First-principles data

GaAlSe3 in R3c, no. 161, Ga_Al⁰, 30-atom supercell / HSE12s / calculated widest band gap in the vicinity of the Fermi level 0.863 eV / calculated energy gap between occupied and unoccupied states 0.863 eV
In5Ga3PAs7 in Pmm2, no. 25, Al_Ga (next to 3 As and 1 P), substituted fraction x = 1/6 / hybrid DFT (HSE06) (remark: doubtful: it includes the strain energy of another functional's geometry) / substitution energy -0.4 eV
MgSc2Ru4Al in P4/mmm, no. 123 / DFT (PBEsol) / DOS within ~0.4 eV of EF 0.973 states/eV per atom
hexagonal zirconium(II) oxide, (10-10)-oriented surface, 7.6 Å thick film / DFT (PBEsol) / electron work function 3.5 eV
Ti2In5 in P4/mbm, no. 127, (1 0 0)-oriented surface, 14.9 Å thick film / DFT (r2SCAN) / DOS within ~0.2 eV of EF 0.816 states/eV per atom
Ca2CoPtN in P4/mmm, no. 123, V_Co⁰, 30 atoms per supercell, pure elements as reference / DFT (r2SCAN) (remark: doubtful: the cells may be in different spin or electronic states, so their differences needn't come from the stated change) / defect formation enthalpy ΔHf 0.7 eV
vacancy-ordered double perovskite potassium hexachlorotitanate(IV) in Fm-3m, no. 225, (1 1 1)-oriented surface, 22.5 Å thick film / HISS (remark: doubtful: it includes the strain energy of another functional's geometry) / E_surf 0.1 J/m^2
In2Ga6P3As5 in P1, no. 1, As_Ga⁰ (site 4 of 6), 32-atom supercell / hybrid DFT (HSE06) / calculated widest band gap in the vicinity of the Fermi level 0.314 eV / calculated energy gap between occupied and unoccupied states 0.314 eV
FeCoSi in P-3m1, no. 164 / CHGNet 0.3.0 (machine-learned potential) / average volume per atom 11 Å^3/atom
Ba5O4 in I4/m, no. 87, (1 0 1)-oriented surface, 9.3 Å thick film / AM05 / E_surf 0.6 J/m^2
SrCuBi in P-6m2, no. 187, (11-20)-oriented surface, 9.1 Å thick film / DFT (PBEsol) / E_surf 0.8 J/m^2
HgBa2CuO4 in P4/mmm / DFT (r2SCAN) / length of lattice vector a 3.886 angstrom / c lattice constant 9.663 angstrom / density 6.859 g/cm³ / average nearest-neighbour interatomic distance 2.156 angstrom / mean Hg–neighbor distance (2 nearest neighbors) 1.997 angstrom [experimental value: a = 3.9, c = 9.5 Å (Hg-1201, approximate value)]